Calculated properties

The (001) facet of Ti<sub>5</sub>O<sub>2</sub> (space group C2/c, monoclinic) (t<sub>film</sub> = 13.4 Å) was studied in HSE (remark: doubtful: it includes the strain energy of another functional's geometry), where its surface formation energy equals 2.22 J m⁻².
A sheet of ilmenite-type SnTiO3 (space group R-3) (1 layer) was studied in MS2, where its E<sub>vac</sub> − E<sub>VBM</sub> equals 5.65 eV.